Simulation summary

H/Si(100)-(2×1) (1 H per dimer atom) + HCl (0.8 nm⁻²), recoil ejection of Cl from the surface, chlorine at the very top of the slab, attached through 1 Cl–Si bond, recoiling perpendicularly outward, 0 K, 1.18 nm² cell / RPBE on r²SCAN geometries (remark: the same calculation in r2SCAN missed its lab check on differences between elements' cohesive energies) / energy to remove a neutral Cl atom to infinity without relaxation 3.91 eV